Relaxed structures from a DFT study of an O vacancy near the interface of SiO2 on the polar faces of Al0.25Ga0.75N

They can include metastable forms and reference structures, such as a clean host or a free molecule. Learned potentials proposed many of the starting structures, and made any amorphous part.

A periodic cell (Al20Ga59H6N75O72Si33, charge +2), relaxed in HSE06:
265
Lattice="11.4786 0 0 -0.4415 11.4701 0 0.8757 -0.6175 24.9292" pbc="T T T"
N 2.258 8.866 0.423
N 8.468 7.199 0.484
N 4.583 11.085 0.553
N 9.38 4.173 0.664
N 6.217 4.911 0.727
N 3.262 5.73 0.706
N 0.136 6.459 0.696
N 5.393 7.953 0.666
N 1.863 0.447 0.801
N 7.197 1.915 0.839
N 1.006 3.408 0.835
N 10.73 9.591 0.816
N 7.748 10.335 0.8
N 10.344 1.146 0.902
N 4.105 2.706 0.93
Ga 10.274 7.735 1.228
Ga 4.061 9.317 1.204
Ga 6.76 0.102 1.336
Ga 3.714 0.867 1.321
Ga 11.127 4.711 1.34
Ga 8.006 5.42 1.252
Ga 1.892 7.049 1.268
Ga 7.186 8.529 1.304
Al 1.022 10.097 1.276
Al 0.565 1.671 1.444
Ga 8.981 2.409 1.394
Ga 2.759 3.985 1.425
Al 4.99 6.188 1.367
Al 9.451 10.869 1.42
Ga 5.881 3.183 1.483
N 8.004 5.459 3.225
N 1.943 7.028 3.239
N 10.245 7.734 3.194
N 7.127 8.497 3.237
N 4.074 9.241 3.194
N 1.072 10.004 3.178
N 6.739 0.1 3.274
N 3.694 0.867 3.271
N 0.598 1.654 3.299
N 8.942 2.418 3.326
N 2.779 4.01 3.347
N 11.139 4.702 3.273
N 4.976 6.23 3.259
N 9.407 10.807 3.284
N 5.878 3.218 3.388
Ga 10.748 9.515 3.844
Ga 1.918 0.343 3.873
Ga 10.29 1.137 3.908
Ga 4.095 2.671 3.939
Ga 1.001 3.45 3.935
Ga 9.361 4.22 3.916
Al 6.288 4.985 3.911
Al 3.233 5.761 3.901
Ga 0.135 6.493 3.864
Ga 8.481 7.232 3.877
Al 5.39 7.998 3.852
Al 2.352 8.773 3.867
Ga 7.623 10.287 3.899
Ga 4.542 11.031 3.906
Ga 7.177 1.887 3.953
N 1.906 0.348 5.812
N 10.282 1.124 5.835
N 6.29 4.976 5.802
N 3.203 5.761 5.8
N 0.157 6.457 5.83
N 8.485 7.248 5.822
N 5.38 8.029 5.758
N 2.371 8.745 5.789
N 10.739 9.519 5.787
N 7.583 10.315 5.847
N 7.155 1.848 5.883
N 4.084 2.657 5.871
N 0.967 3.454 5.86
N 9.408 4.221 5.856
N 4.562 11.014 5.864
Ga 0.577 1.636 6.443
Ga 8.944 2.405 6.441
Ga 2.753 3.965 6.449
Al 11.151 4.702 6.437
Al 1.898 6.986 6.408
Ga 10.266 7.741 6.424
Al 4.111 9.256 6.431
Ga 1.022 10.033 6.427
Ga 9.391 10.794 6.411
Al 6.73 0.096 6.463
Ga 3.671 0.852 6.464
Ga 5.863 3.193 6.487
Ga 8.042 5.465 6.503
Ga 4.98 6.25 6.494
Ga 7.141 8.509 6.474
N 11.15 4.668 8.319
N 1.902 6.96 8.313
N 4.147 9.223 8.344
N 9.39 10.78 8.341
N 6.72 0.112 8.356
N 3.641 0.888 8.422
N 0.605 1.59 8.382
N 8.937 2.388 8.359
N 5.83 3.225 8.444
N 2.788 3.918 8.387
N 10.234 7.753 8.364
N 7.102 8.475 8.436
N 1.025 10.085 8.399
N 7.995 5.433 8.454
N 5.031 6.238 8.49
Ga 10.27 1.109 8.942
Ga 0.086 6.463 8.913
Ga 2.357 8.754 8.893
Al 1.908 0.379 8.971
Ga 7.172 1.908 9.018
Al 4.089 2.679 8.953
Ga 1.005 3.4 9.011
Ga 9.382 4.165 9.002
Ga 3.248 5.683 9.03
Ga 10.703 9.524 8.988
Ga 7.613 10.282 8.961
Ga 4.531 11.029 8.996
Al 6.287 4.943 9.147
Ga 8.477 7.222 9.076
Al 5.394 7.997 9.133
N 10.27 1.121 10.849
N 4.059 2.699 10.81
N 0.123 6.488 10.835
N 1.922 0.379 10.922
N 9.407 4.1 10.915
N 2.318 8.702 10.854
N 7.645 10.287 10.874
N 7.223 1.901 10.97
N 0.977 3.319 10.954
N 3.171 5.723 11.022
N 8.505 7.21 11.016
N 10.727 9.556 10.976
N 4.494 10.999 10.986
N 6.282 4.912 11.129
N 5.324 8.056 11.121
Al 1.838 6.954 11.171
Ga 1.045 10.041 11.305
Ga 3.728 0.941 11.384
Ga 6.747 0.1 11.495
Al 0.516 1.562 11.505
Al 8.992 2.367 11.535
Ga 11.174 4.673 11.489
Ga 9.382 10.836 11.469
Ga 5.793 3.052 11.629
Ga 7.198 8.522 11.623
Ga 2.718 3.888 11.669
Ga 8.141 5.388 11.677
Ga 10.287 7.726 11.697
Al 3.938 9.304 11.68
Ga 4.941 6.209 11.811
O 11.743 1.045 13.146
O 5.135 2.004 13.122
O 9.3 2.158 13.234
H 2.785 3.783 13.201
O 11.405 5.131 13.229
H 10.539 7.865 13.208
O 2.984 9.538 13.202
O 6.924 -0.156 13.26
O 8.72 5.214 13.395
O 7.631 8.884 13.371
O 9.138 11.061 13.604
O 4.881 6.104 13.66
Si 10.32 1.119 13.898
Si 7.591 10.381 13.924
Si 10.123 5.21 14.179
Si 5.282 2.175 14.731
Si 3.138 9.189 14.783
O 6.388 3.38 14.899
O 3.194 7.6 14.995
Si 4.151 6.299 15.075
O 10.117 6.536 15.161
O 4.534 9.881 15.154
O 3.818 2.545 15.345
O 10.286 4.01 15.258
O 10.643 1.442 15.457
O 3.138 5.075 15.456
O 7.159 10.453 15.483
O 5.74 0.895 15.63
O 1.251 3.125 15.833
O 1.921 9.656 15.796
O 7.775 5.582 15.941
Si 5.62 10.802 15.883
Si 11.134 2.9 16.024
Si 2.792 3.595 15.994
Si 7.151 4.068 16.138
Si 8.972 6.672 16.26
O 5.147 6.533 16.385
O 8.678 8.294 16.445
O 10.912 9.825 16.697
O 8.211 3.027 16.767
Si 0.998 9.601 17.117
O 6.015 4.249 17.291
Si 9.44 9.455 17.255
O 5.486 10.314 17.424
O 10.682 2.985 17.603
O 3.042 3.626 17.617
Si 5.642 5.758 17.729
O 9.478 6.258 17.748
O 8.579 10.764 17.698
O 1.051 8.233 18.017
Si 9.133 3.003 18.09
O 1.458 10.832 18.118
O 1.768 5.729 18.611
O 6.946 6.304 18.576
Si 3.052 4.777 18.726
O 4.4 5.65 18.766
O 9.772 8.847 18.776
O 8.843 1.655 18.934
Si 8.469 5.813 18.929
Si 8.525 0.113 19.01
O 4.367 0.195 18.97
Si 5.195 10.628 18.955
O 8.684 4.214 19.081
Si 1.368 7.173 19.21
Si 2.824 -0.147 19.338
O 7.02 -0.18 19.477
O 4.723 9.34 19.835
O 2.315 1.314 19.942
O 2.63 7.712 20.043
O 3.008 3.912 20.148
O 11.617 6.844 20.245
Si 9.644 9.545 20.16
O 8.951 6.544 20.297
O 9.015 10.962 20.272
Si 3.29 2.423 20.5
O 2.369 10.247 20.535
Si 3.391 8.966 20.71
Si 10.27 7.013 21.094
O 10.175 8.673 21.317
O 4.535 2.072 21.355
O 5.703 -0.231 22.091
O 3.635 8.614 22.256
Si 5.28 1.223 22.583
O 10.129 6.438 22.596
O 6.145 8.641 23.122
O 5.318 4.159 23.236
O 1.515 7.344 23.241
O 10.18 1.949 23.344
O 6.495 1.969 23.314
O 11.489 4.28 23.26
O 2.749 4.719 23.301
O 1.495 0.896 23.421
O 8.784 4.156 23.365
O 7.391 6.272 23.381
O 4.688 6.598 23.519
O 8.76 8.334 23.496
Ga 5.981 10.373 23.52
O 7.73 10.882 23.484
O 4.026 0.855 23.595
Si 2.66 8.407 23.561
O 2.045 9.93 23.57
O 10.296 10.377 23.562
Ga 7.02 3.77 23.725
Ga 1.188 5.585 23.693
Si 8.944 6.746 23.69
Si 10.203 3.486 23.784
Si 4.193 5.083 23.847
Si 6.138 7.25 23.827
Ga 11.239 0.615 23.872
Si 2.694 0.008 23.98
Si 8.838 9.86 23.973
H 8.037 1.278 24.745
H 1.906 2.783 24.742
H 11.545 9.064 24.727
H 5.042 2.137 24.849

A periodic cell (Al20Ga59H6N75O72Si33, charge +1, net moment 1 μB), relaxed in HSE06:
265
Lattice="11.4786 0 0 -0.4415 11.4701 0 0.8757 -0.6175 24.9292" pbc="T T T"
N 2.266 8.873 0.432
N 8.474 7.198 0.483
N 4.588 11.095 0.562
N 9.383 4.18 0.676
N 6.217 4.92 0.737
N 3.263 5.738 0.718
N 0.138 6.466 0.703
N 5.397 7.959 0.677
N 1.87 0.456 0.812
N 1.012 3.417 0.843
N 10.739 9.595 0.825
N 7.754 10.345 0.818
N 10.351 1.156 0.911
N 7.202 1.926 0.85
N 4.11 2.714 0.94
Ga 10.273 7.74 1.226
Ga 4.068 9.327 1.204
Ga 6.767 0.109 1.335
Ga 3.723 0.873 1.324
Ga 11.131 4.72 1.341
Ga 8.01 5.429 1.251
Ga 1.892 7.059 1.268
Ga 7.197 8.535 1.296
Al 1.03 10.104 1.277
Al 0.57 1.68 1.446
Ga 8.989 2.416 1.398
Ga 2.764 3.993 1.43
Al 4.993 6.198 1.372
Al 9.458 10.877 1.418
Ga 5.887 3.192 1.488
N 8.011 5.468 3.231
N 1.949 7.037 3.245
N 10.252 7.743 3.199
N 7.135 8.504 3.24
N 4.082 9.25 3.201
N 1.081 10.013 3.183
N 6.747 0.109 3.28
N 3.702 0.876 3.278
N 0.607 1.663 3.304
N 8.95 2.426 3.335
N 11.147 4.711 3.279
N 4.982 6.239 3.267
N 9.418 10.815 3.289
N 5.886 3.226 3.395
N 2.786 4.019 3.354
Ga 10.757 9.524 3.845
Ga 1.927 0.352 3.875
Ga 10.3 1.144 3.911
Ga 4.102 2.679 3.942
Ga 1.008 3.457 3.939
Ga 9.368 4.229 3.918
Al 6.296 4.995 3.913
Al 3.239 5.771 3.904
Ga 0.141 6.503 3.866
Ga 8.489 7.241 3.879
Al 5.4 8.008 3.853
Al 2.361 8.783 3.87
Ga 7.633 10.294 3.897
Ga 4.551 11.039 3.908
Ga 7.185 1.893 3.956
N 1.916 0.357 5.814
N 10.295 1.132 5.841
N 6.3 4.986 5.806
N 3.211 5.771 5.804
N 0.166 6.467 5.834
N 8.497 7.258 5.827
N 5.39 8.039 5.762
N 2.381 8.756 5.795
N 10.752 9.528 5.791
N 7.166 1.856 5.888
N 4.093 2.666 5.875
N 0.976 3.461 5.866
N 9.418 4.229 5.86
N 7.596 10.324 5.851
N 4.573 11.023 5.868
Ga 8.956 2.412 6.444
Al 11.161 4.711 6.439
Al 1.907 6.997 6.41
Ga 10.278 7.753 6.431
Al 4.121 9.268 6.436
Ga 1.034 10.046 6.436
Ga 9.404 10.801 6.416
Al 6.741 0.104 6.467
Ga 3.68 0.86 6.467
Ga 0.59 1.642 6.453
Ga 5.873 3.202 6.487
Ga 2.762 3.974 6.451
Ga 8.053 5.475 6.504
Ga 4.99 6.261 6.494
Ga 7.151 8.519 6.476
N 11.162 4.678 8.322
N 1.912 6.971 8.314
N 4.159 9.237 8.349
N 9.408 10.785 8.348
N 6.734 0.12 8.36
N 3.654 0.899 8.42
N 0.624 1.595 8.393
N 8.951 2.393 8.362
N 5.842 3.234 8.443
N 2.797 3.928 8.387
N 10.249 7.768 8.373
N 7.114 8.484 8.439
N 1.042 10.102 8.408
N 8.008 5.443 8.455
N 5.041 6.249 8.489
Ga 10.286 1.114 8.95
Ga 0.098 6.473 8.92
Ga 2.367 8.767 8.897
Al 1.934 0.391 9.001
Ga 7.184 1.917 9.018
Al 4.098 2.685 8.952
Ga 1.015 3.407 9.017
Ga 9.394 4.173 9.002
Ga 3.257 5.693 9.028
Ga 10.727 9.538 9.01
Ga 7.63 10.291 8.964
Ga 4.539 11.047 9.009
Al 6.298 4.954 9.142
Ga 8.491 7.234 9.08
Al 5.404 8.009 9.136
N 4.069 2.716 10.801
N 0.136 6.496 10.842
N 10.285 1.125 10.854
N 9.418 4.106 10.912
N 2.333 8.708 10.85
N 7.668 10.292 10.875
N 1.962 0.396 10.955
N 7.233 1.913 10.974
N 0.984 3.326 10.959
N 3.18 5.732 11.016
N 8.518 7.22 11.02
N 10.76 9.57 11
N 4.512 11.017 10.99
N 6.291 4.921 11.119
N 5.332 8.066 11.125
Al 1.851 6.964 11.172
Ga 1.085 10.058 11.363
Ga 6.769 0.103 11.492
Ga 3.777 0.976 11.482
Al 0.534 1.566 11.518
Al 9.006 2.374 11.538
Ga 11.181 4.68 11.497
Ga 9.4 10.841 11.493
Ga 5.797 3.063 11.61
Ga 7.209 8.532 11.628
Ga 2.728 3.899 11.661
Ga 8.149 5.394 11.67
Ga 10.303 7.736 11.709
Al 3.946 9.325 11.672
Ga 4.949 6.214 11.808
O 5.048 1.94 13.087
O 11.746 1.036 13.153
O 9.309 2.151 13.231
H 2.79 3.791 13.192
O 11.386 5.131 13.237
H 10.539 7.864 13.223
O 2.939 9.608 13.169
O 6.948 -0.126 13.256
O 8.703 5.191 13.384
O 7.619 8.895 13.375
O 4.885 6.051 13.645
O 9.14 11.055 13.605
Si 10.323 1.111 13.908
Si 7.585 10.389 13.941
Si 10.099 5.196 14.187
Si 5.218 2.138 14.709
Si 3.116 9.185 14.741
O 6.343 3.332 14.841
O 3.159 7.582 14.852
Si 4.117 6.288 15.038
O 4.547 9.816 15.092
O 10.251 3.985 15.247
O 10.086 6.516 15.162
O 3.762 2.543 15.315
O 3.095 5.073 15.429
O 10.63 1.426 15.463
O 7.124 10.456 15.485
O 5.652 0.85 15.6
O 1.204 3.131 15.847
O 1.927 9.634 15.77
O 7.735 5.57 15.901
Si 5.578 10.766 15.877
Si 11.088 2.889 16.046
Si 2.748 3.597 15.986
Si 7.102 4.055 16.085
Si 8.946 6.648 16.276
O 5.086 6.558 16.354
O 8.696 8.26 16.498
O 8.147 3.009 16.722
O 10.931 9.79 16.667
Si 1.003 9.575 17.104
O 5.932 4.25 17.201
Si 9.487 9.402 17.341
O 5.394 10.282 17.404
O 10.6 2.962 17.605
O 3.012 3.628 17.601
Si 5.598 5.756 17.684
O 9.445 6.163 17.74
O 8.588 10.716 17.677
O 1.103 8.198 17.98
Si 9.036 2.943 18.075
O 1.521 10.807 18.077
O 6.905 6.27 18.527
O 1.719 5.701 18.643
Si 3.018 4.773 18.721
O 4.361 5.652 18.729
O 9.878 8.869 18.825
O 8.73 1.589 18.874
Si 8.42 5.761 18.924
Si 8.561 0.011 19.039
O 4.384 0.175 19.019
Si 5.194 10.577 18.96
O 8.57 4.151 19.062
Si 1.311 7.161 19.219
Si 2.829 -0.18 19.337
O 7.031 -0.293 19.469
O 4.688 9.281 19.816
O 2.319 1.292 19.928
O 3.022 3.888 20.13
O 2.576 7.673 20.078
Si 10.179 9.791 20.146
O 11.539 6.87 20.218
O 8.888 6.463 20.293
O 9.069 10.965 20.254
Si 3.303 2.396 20.472
O 2.365 10.225 20.543
Si 3.363 8.929 20.702
Si 10.165 7.1 21.049
O 10.037 8.689 21.314
O 4.534 2.074 21.36
O 5.701 -0.223 22.099
O 3.627 8.598 22.255
Si 5.282 1.232 22.585
O 10.091 6.456 22.562
O 6.121 8.649 23.143
O 6.494 1.978 23.323
O 5.304 4.155 23.253
O 11.484 4.289 23.276
O 2.739 4.736 23.318
O 1.503 7.363 23.27
O 1.499 0.906 23.442
O 10.179 1.951 23.365
O 8.78 4.154 23.384
O 7.38 6.263 23.394
O 8.176 -0.565 23.526
O 4.688 6.601 23.534
Ga 5.993 10.384 23.513
O 4.031 0.87 23.608
O 8.713 8.332 23.553
Si 2.663 8.414 23.563
O 2.061 9.941 23.584
O 10.31 10.368 23.606
Ga 7.015 3.782 23.726
Ga 1.172 5.605 23.687
Si 8.942 6.747 23.673
Si 10.201 3.491 23.794
Si 6.14 7.254 23.835
Ga 11.24 0.613 23.87
Si 4.185 5.09 23.858
Si 2.702 0.019 23.988
Si 8.84 9.863 23.977
H 1.911 2.792 24.75
H 11.551 9.068 24.735
H 8.044 1.286 24.756
H 5.049 2.145 24.858

A periodic cell (Al20Ga59H6N75O72Si33, charge +1, net moment 1 μB), relaxed in HSE06:
265
Lattice="11.4786 0 0 -0.4415 11.4701 0 0.8757 -0.6175 24.9292" pbc="T T T"
N 8.486 7.209 0.472
N 2.28 8.849 0.452
N 4.612 11.074 0.593
N 9.389 4.175 0.68
N 6.23 4.911 0.746
N 3.283 5.728 0.723
N 0.15 6.455 0.717
N 5.412 7.949 0.686
N 10.744 9.582 0.843
N 7.772 10.335 0.818
N 1.854 0.414 0.886
N 10.356 1.151 0.936
N 7.21 1.917 0.868
N 1.021 3.402 0.858
N 4.121 2.714 0.976
Ga 8.018 5.431 1.246
Ga 10.284 7.73 1.234
Ga 4.08 9.312 1.223
Ga 3.729 0.863 1.319
Ga 11.14 4.708 1.348
Ga 1.91 7.04 1.279
Ga 7.206 8.53 1.305
Al 1.036 10.07 1.309
Ga 6.782 0.099 1.354
Ga 8.993 2.414 1.411
Ga 2.772 3.989 1.441
Al 5.007 6.188 1.38
Al 9.47 10.868 1.436
Al 0.576 1.667 1.476
Ga 5.899 3.188 1.509
N 8.02 5.471 3.231
N 10.259 7.74 3.209
N 7.143 8.504 3.246
N 4.089 9.244 3.217
N 1.086 9.997 3.213
N 6.759 0.106 3.296
N 3.71 0.872 3.288
N 0.611 1.662 3.331
N 8.957 2.427 3.347
N 11.153 4.709 3.287
N 4.991 6.237 3.276
N 1.958 7.032 3.257
N 9.425 10.812 3.305
N 5.896 3.226 3.415
N 2.791 4.019 3.368
Ga 1.935 0.345 3.882
Ga 10.304 1.144 3.924
Ga 4.107 2.676 3.946
Ga 1.014 3.459 3.95
Ga 9.374 4.232 3.923
Al 6.305 4.997 3.919
Al 3.248 5.77 3.914
Ga 0.15 6.5 3.874
Ga 8.496 7.241 3.886
Al 5.407 8.007 3.863
Al 2.369 8.775 3.889
Ga 10.763 9.518 3.864
Ga 7.641 10.291 3.911
Ga 4.557 11.038 3.916
Ga 7.194 1.892 3.966
N 1.919 0.36 5.825
N 6.306 4.995 5.812
N 3.216 5.781 5.814
N 0.172 6.474 5.845
N 8.502 7.266 5.834
N 5.397 8.046 5.772
N 2.386 8.76 5.813
N 10.755 9.534 5.81
N 10.297 1.137 5.853
N 7.172 1.86 5.897
N 4.096 2.673 5.882
N 0.978 3.469 5.876
N 9.423 4.238 5.866
N 7.6 10.328 5.861
N 4.579 11.027 5.878
Ga 8.961 2.422 6.447
Al 11.165 4.72 6.446
Al 1.912 7.005 6.424
Ga 10.281 7.757 6.441
Al 4.126 9.273 6.447
Ga 1.039 10.05 6.45
Ga 9.405 10.807 6.427
Al 6.745 0.108 6.473
Ga 3.685 0.865 6.467
Ga 0.594 1.648 6.456
Ga 5.879 3.209 6.483
Ga 2.765 3.983 6.452
Ga 8.059 5.485 6.508
Ga 4.994 6.269 6.499
Ga 7.156 8.526 6.486
N 11.164 4.695 8.329
N 1.915 6.992 8.333
N 6.737 0.13 8.364
N 3.656 0.911 8.419
N 0.623 1.61 8.396
N 8.955 2.41 8.364
N 5.847 3.248 8.438
N 2.794 3.947 8.388
N 10.249 7.779 8.383
N 7.116 8.499 8.449
N 4.16 9.249 8.362
N 1.043 10.114 8.429
N 9.402 10.8 8.358
N 8.012 5.462 8.459
N 5.043 6.266 8.492
Al 4.099 2.701 8.933
Ga 0.1 6.489 8.929
Ga 2.374 8.784 8.923
Al 1.935 0.412 9
Ga 10.286 1.129 8.951
Ga 7.188 1.928 9.01
Ga 1.014 3.422 9.018
Ga 9.396 4.189 9.004
Ga 3.26 5.71 9.034
Ga 10.718 9.551 9.01
Ga 7.627 10.303 8.982
Ga 4.542 11.061 9.012
Al 6.301 4.971 9.131
Ga 8.489 7.252 9.092
Al 5.409 8.025 9.147
N 4.064 2.741 10.774
N 10.28 1.144 10.856
N 9.418 4.129 10.914
N 0.139 6.52 10.851
N 2.334 8.74 10.898
N 7.658 10.309 10.898
N 1.958 0.425 10.956
N 7.239 1.928 10.961
N 0.976 3.345 10.962
N 3.184 5.757 11.021
N 8.515 7.249 11.034
N 10.743 9.591 10.999
N 4.512 11.04 10.986
N 6.295 4.944 11.098
N 5.338 8.087 11.13
Al 1.854 6.987 11.189
Ga 1.061 10.091 11.323
Ga 6.763 0.13 11.507
Ga 3.783 1.004 11.462
Al 0.525 1.584 11.525
Al 9.002 2.395 11.53
Ga 11.18 4.702 11.501
Ga 9.387 10.863 11.5
Ga 5.804 3.092 11.563
Ga 2.73 3.916 11.641
Ga 8.143 5.418 11.66
Ga 10.302 7.756 11.715
Ga 7.205 8.554 11.664
Al 3.968 9.353 11.701
Ga 4.96 6.236 11.803
O 5.094 1.972 13.013
O 11.711 1.022 13.15
O 9.288 2.168 13.226
H 2.789 3.793 13.165
O 11.37 5.168 13.241
H 10.537 7.901 13.228
O 3.086 9.642 13.245
O 6.891 -0.127 13.275
O 8.683 5.231 13.378
O 7.564 8.915 13.432
O 4.97 6.077 13.638
O 9.087 11.072 13.639
Si 10.288 1.117 13.905
Si 7.525 10.413 13.993
Si 10.076 5.238 14.178
Si 5.213 2.198 14.628
O 6.349 3.373 14.812
Si 3.176 9.187 14.805
O 3.247 7.592 14.869
Si 4.167 6.274 15.017
O 3.72 2.574 15.127
O 10.209 4.024 15.238
O 10.051 6.56 15.158
O 3.066 5.101 15.258
O 4.529 9.838 15.346
O 5.632 0.938 15.534
O 10.601 1.451 15.456
O 7.074 10.524 15.551
O 1.175 3.164 15.705
Si 2.721 3.63 15.818
O 1.907 9.547 15.792
O 7.734 5.544 15.908
Si 11.08 2.924 15.996
Si 5.543 10.905 15.978
Si 7.123 4.022 16.081
Si 8.918 6.627 16.282
O 5.091 6.455 16.381
O 8.58 8.218 16.572
O 10.883 9.559 16.554
O 8.187 2.988 16.717
Si 0.936 9.311 17.055
O 5.992 4.175 17.232
Si 9.46 9.347 17.318
O 3.046 3.643 17.385
O 10.649 2.995 17.574
O 5.312 10.746 17.559
Si 5.622 5.67 17.719
O 9.474 6.153 17.73
O 8.62 10.678 17.722
O 1.101 7.913 17.892
Si 9.093 2.96 18.061
O 1.26 10.531 18.148
O 6.937 6.228 18.546
Si 3.145 4.506 18.719
O 4.413 5.513 18.771
O 10.003 8.893 18.809
O 8.82 1.59 18.859
O 1.84 5.459 18.853
Si 8.464 5.76 18.932
Si 5.593 -0.466 19.131
Si 8.611 0.031 19.059
O 8.641 4.151 19.077
Si 1.437 6.977 19.209
O 4.669 0.871 19.305
O 7.136 -0.287 19.608
Si 1.754 -0.485 19.673
O 3.322 3.342 19.819
O 4.433 9.716 19.841
O 2.707 7.673 19.933
O 2.167 1.022 19.97
Si 3.632 1.808 20.15
Si 10.19 9.767 20.132
O 11.657 6.805 20.241
O 9.659 -0.457 20.251
O 8.98 6.535 20.258
Si 3.276 8.97 20.698
O 1.99 10.01 20.719
Si 10.286 7.071 21.049
O 10.291 8.708 21.297
O 4.264 1.919 21.613
O 5.731 -0.234 22.128
O 3.61 8.6 22.228
O 10.116 6.466 22.556
Si 5.222 1.181 22.666
O 5.356 4.214 23.229
O 6.139 8.652 23.158
O 11.472 4.304 23.282
O 2.759 4.726 23.34
O 1.527 7.329 23.265
O 10.215 1.944 23.367
O 6.434 1.957 23.399
O 8.774 4.117 23.375
O 7.408 6.292 23.391
O 8.194 -0.554 23.537
O 1.548 0.871 23.494
O 8.77 8.365 23.492
Ga 6.009 10.385 23.548
O 4.68 6.624 23.551
Si 2.684 8.378 23.573
O 2.044 9.885 23.641
O 10.33 10.389 23.596
Ga 7.017 3.741 23.739
Ga 1.196 5.577 23.703
Si 8.961 6.78 23.665
O 4.123 0.674 23.81
Si 10.204 3.484 23.796
Si 6.148 7.253 23.843
Ga 11.279 0.623 23.903
Si 4.207 5.091 23.854
Si 8.864 9.881 23.983
Si 2.709 -0.047 24.068
H 8.044 1.276 24.775
H 1.928 2.766 24.764
H 11.572 9.061 24.753
H 5.088 2.144 24.895
